DFT results

Task: estimate the r2SCAN meta-GGA result for Ni at the Σ17 (410)[001] symmetric tilt grain boundary in fcc Cu (substituting for Cu, 1.26 solute atoms per nm²) (remark: the solute's site lies off the boundary plane).
Answer: nearest-neighbor Ni-Cu distance (shortest) 2.46 Å, Ni solute Bader net charge -0.07 e and GB expansion along the plane normal, referenced to the clean GB -0.02 Å